First-principles data

TiTaCo2Al4 intermetallic (Pmm2), substitutional Mo impurity at the Ta site, 1/4 substitution
functional: r2SCAN
near-Fermi-level density of states (DOS, window half-width ≈ 0.4 eV): 0.460 states/eV per atom